Calculated properties

HSE06 predicts that Fe5 Ni2 Pd1 Pt2 (1 1 0) (P4/mmm) (7.4-Å-thick slab) (remark: doubtful) has a work function φ of 4.60 eV.

HSE06 predicts that the (001) surface of Sr4Ag (I4/m) (6.0 Å film) has a work function φ of 2.77 eV.

rev-vdW-DF2 gives the (100) surface of RuPdGeSi (Pmn21) (9.4 Å film) a work function φ of 4.87 eV.

r2SCAN gives a film, in (010) orientation, of Ag5 Cu1 (film thickness ca. 8 Å, Miller–Bravais indices {11-20} in the underlying hexagonal lattice) a work function φ of 4.19 eV.

HSE06 gives Be2 P4 Si1 Sn1 (1 0 0) (I-4) (7.8-Å-thick slab) a work function φ of 5.03 eV.

HSE12s predicts that Ag1 Cu1 Sn1 (1 1 0) (F-43m) (8.6-Å-thick slab) (remark: doubtful) has a work function φ of 4.35 eV.

PBEsol gives Cu2 Sc2 Zn3 (1 0 0) (C2/m) (12.5-Å-thick slab) a work function φ of 3.54 eV.

r2SCAN predicts that the (100) surface of CaRh2GeP (I4mm) (8.0 Å film) has a work function φ of 4.01 eV.

r2SCAN predicts that Fe1 Mn3 Ni2 (1 1 0) (P4/mmm) (4.0-Å-thick slab) has a work function φ of 4.17 eV.

PBEsol predicts that Au2 Mn1 Sn6 (1 0 0) (Immm) (9.0-Å-thick slab) has a work function φ of 4.31 eV.

MS0 gives Fr2 Pd3 Te4 (1 1 0) (Fmmm) (8.9-Å-thick slab) a work function φ of 3.40 eV.

HISS predicts that a film, in (001) orientation, of Ge4 Ir2 Ni1 (roughly 11 angstroms thick, using the ordered phase's crystallographic axes, outermost iridium atoms replaced by platinum) has a work function φ of 4.95 eV.

r2SCAN predicts that Al6 Cu2 Ni1 Pt1 (0 1 0) (Cm) (8.3-Å-thick slab) has a work function φ of 4.79 eV.

HSE06 predicts that Au6 In2 Pd1 (0 1 0) (C2/m) (8.2-Å-thick slab) has a work function φ of 4.65 eV.

vdW-DF3-opt1 gives the (110) surface of Zr4Al (I4/m) (14.9 Å film) a work function φ of 3.56 eV.

HSE06 gives the (11-20) surface of BaSrPd2P2 (P-3m1) (6.2 Å film) a work function φ of 2.87 eV.